Crystal & Symmetry & Case & Functional & Remark & Result \\
\hline
Y4In2O & P21/m & - & DFT-r2SCAN & - & formation energy from the elements -1.30 eV atom⁻¹ \\
Hf3NiN & Cmcm & - & DFT-r2SCAN & - & cell volume per atom 15.5 Å3/atom \\
RbHCl2 & I4/mcm & - & r2SCAN+rVV10 & - & calculated density 2.59 g/cc; decomposition energy (negative if stable) -21 meV per atom; cohesive energy E$_{c}$ 2.95 eV atom⁻¹ \\
Zr$_{5}$CN$_{4}$ & R$\bar{3}$m, rhombohedral & - & DFT-PBEsol & - & net magnetization 0.00 μB/atom \\
GaMn$_{2}$TiC$_{2}$ & P6$_{3}$/mmc, hexagonal & - & DFT-r2SCAN & - & modulus of rigidity (G) 116 GPa; Young's modulus 283 GPa \\
ScAlB$_{2}$O$_{6}$ & R$\bar{3}$, rhombohedral & - & DD-RSH-CAM & - & calculated band gap E$_{g}$ 8.70 eV \\
AlGa$_{2}$AsTe$_{3}$ & Cm, monoclinic & - & G0W0@r2SCAN & - & calculated fundamental band gap from G₀W₀ 1.52 eV \\
LaTl$_{3}$O$_{6}$ & P2$_{1}$/m, monoclinic & - & DFT-r2SCAN & - & modulus of rigidity (G) 29 GPa; Young's modulus 82 GPa \\
Ga$_{16}$Ag$_{15}$TlSe$_{24}$S$_{8}$ & P1, triclinic & - & DFT-HSE06 & - & calculated band gap E$_{g}$ 1.37 eV \\
HgTmCsS$_{3}$ & Cmcm, orthorhombic & - & r2SCAN+rVV10 & - & calculated density 6.04 g/cc; decomposition energy (negative if stable) 21 meV per atom \\
tausonite (TiSrO$_{3}$) & - & interstitial Li atom (Li$_{\mathrm{i}}$) & the study of a defect (r2SCAN, against HSE06's band edges) & - & defect formation energy E$_{f}$ (E$_{F}$ at midgap, most favorable chemical potentials) -0.21 eV; ΔE$_{f}$ of the interstitial (E$_{F}$ at mid-gap, μ of the pure element) -0.65 eV \\
Fe2Al2Se5 & Cm & - & r2SCAN+U+rVV10 & - & calculated density 4.61 g/cc \\
AlInCdS$_{4}$ & I$\bar{4}$, tetragonal & (100) face & r2SCAN+rVV10 & - & ionisation energy 6.64 eV \\
Na3BiZn2O6 & C2/m & - & the study of doping limits (r2SCAN, against HSE06's band edges) & - & n-type Fermi-level pinning position below the conduction band edge 0.52 eV \\
CuPdCa & Imma, orthorhombic & (101) face & DFT-r2SCAN & - & vacuum work function 2.85 eV \\
PdZnIn & Cmcm & (130) surface & RPBE & relaxed again to a volume 9% larger than its try's & DFT (RPBE) adsorption energy for H* 0.15 eV; RPBE-calculated adsorption energy E$_{ads}$ for OH 0.05 eV; RPBE adsorption energy difference ΔE_H − ΔE_OH 0.10 eV \\
Cr$_{2}$CoMg$_{28}$CaO$_{32}$ & Fmm2, orthorhombic & - & DFT-HSE06 & - & formation energy from the elements -2.67 eV atom⁻¹ \\
Na2CoGaO4 & R-3m & - & r2SCAN+U & - & net magnetization 0.00 μB/atom \\
Föppl-structure Li$_{2}$O$_{2}$ & - & (10$\bar{1}$0) face & DFT-r2SCAN & - & H$_{2}$O adsorption energy at a metal or metalloid cation site -0.56 eV; NH$_{3}$ adsorption energy at a metal or metalloid cation site -0.44 eV; E$_{ads}$(H$_{2}$O) − E$_{ads}$(NH$_{3}$) on a metal or metalloid ion -0.12 eV \\
Al$_{2}$CoY & Cmcm, orthorhombic & - & DFT-r2SCAN & - & B$_{0}$ 95 GPa \\
Y$_{15}$C$_{19}$ & P4/mnc, tetragonal & - & DFT-r2SCAN & - & net magnetization 0.00 μB/atom \\
Sc$_{4}$GeS$_{2}$ & Cmcm, orthorhombic & neutral S monovacancy (VS), in the sulfur-rich limit & DFT-r2SCAN & - & E$_{f}$ 4.73 eV \\
Y$_{3}$GeN$_{2}$ & P6$_{3}$/mmc, hexagonal & - & r2SCAN+rVV10 & - & cell volume per atom 17.5 Å3/atom \\
MoSb$_{2}$O$_{6}$ & P$\bar{1}$, triclinic & (1$\bar{1}$0) face & DFT-r2SCAN & - & ionisation energy 6.52 eV \\